First-principles data

## NdO9Ta3 (space group #11)
r2SCAN meta-GGA results
bulk modulus: 146 GPa

## CuIr2Sr2 (space group #71)
Meep, on r2SCAN results
dense L/S contrast of the mask: 95.0 %
mask ΔBF between two pitches: 11.2 nm

## As3Ge2SbZn2 (space group #5)
perturbation theory (r2SCAN) results
electronic contribution to the dielectric constant as entered in AMSET: 15.3

## NiHfCl6 (space group P-31c)
r2SCAN+rVV10 results
bulk modulus: 19 GPa

## Co3Ga2Mn3 (space group #115)
r2SCAN meta-GGA results
magnetization M: 0.76 μB/atom

## CoGa3GeY (space group #63), (111) slab, no spin
r2SCAN meta-GGA results
specific surface energy: 1.21 J/m2

## CdSb2Zn (space group #19)
r2SCAN with independent particles and HSE06's gap, where absorption reaches 1 per μm results
remark: by direct transitions alone, 0.29 eV above the indirect gap
optical absorption edge taken at α = 1 μm⁻¹: 0.79 eV

## CuGePS (space group Pca21)
r2SCAN+rVV10 with independent particles and HSE06's gap, where absorption reaches 1 per μm results
remark: by direct transitions alone, 0.55 eV above the indirect gap
optical absorption edge taken at α = 1 μm⁻¹: 1.81 eV

## NNiSr (space group #62)
r2SCAN+DMFT at 600 K with no U on the anions, paramagnetic, from the conductivity under 0.5 eV results
plasma energy from the DMFT conductivity integrated up to 0.5 eV: 2.29 eV

## As4Be2SiSn (space group #82), (102) slab
r2SCAN meta-GGA results
specific surface energy: 0.92 J/m2

## Bi2ORa4 (space group #107)
r2SCAN+rVV10 results
bulk modulus: 31 GPa

## Rb2GeP2 (space group Ibam)
r2SCAN+rVV10 results
magnetization M: 0.00 μB/atom